Calculated properties

compound & space group & case & method & remark & result \\
\hline
(11$\bar{2}$0) rhombohedral SrZn$_{2}$In surface & R3m, No. 160 & d$_{slab}$ = 8.8 Å & PBEsol & - & surface energy per unit area 0.8 J/m² \\
(100) orthorhombic CaYIr$_{2}$Ga surface & Imm2, No. 44 & d$_{slab}$ = 10.1 Å & PET-OMAD-S (machine-learned potential) & - & surface energy per unit area 1.4 J/m² \\
AuAg5 & P4/mmm & (110) surface, 8.2 Å film & r²SCAN & doubtful & density of states within about 0.2 eV of the Fermi energy 0.306 states/eV per atom \\
CrRh5 & Cmmm & (010) surface, 5.6 Å film & r²SCAN+rVV10 & - & WF 4.9 eV \\
(100) tetragonal FePtNi$_{2}$ surface & I$\bar{4}$m2, No. 119 & d$_{slab}$ = 7.3 Å & r²SCAN+rVV10 & - & density of states within about 0.2 eV of the Fermi energy 0.803 states/eV per atom; spin polarisation near the Fermi level -71.04 %; maximum local spin moment 3.415 μ_B \\
(001) cubic Ta$_{3}$Al$_{2}$C surface & P4$_{1}$32, No. 213 & d$_{slab}$ = 3.5 Å & r²SCAN+SOC & - & surface energy per unit area 3.0 J/m² \\
Ti3InN & C2/m & (100) surface, 4.4 Å film & HSE06 & - & calculated band gap 0.0 eV \\
SrCaNb2O6 & I-42m & (100) surface, 11.2 Å film & HSE12s & doubtful: it includes the strain energy of another functional's geometry & surface energy per unit area 1.3 J/m² \\